* amorphous In-Ga-Zn oxide (In:Ga:Zn = 2:3:1), O atom (bonded to 2 In and 1 Ga at 1.86 to 2.20 Å), defect-free, quenched sample 4: r2SCAN with semicore states (remark: such values missed their lab check; a learned potential made the glass) ¹⁷O quadrupolar coupling constant C_Q 5.08 MHz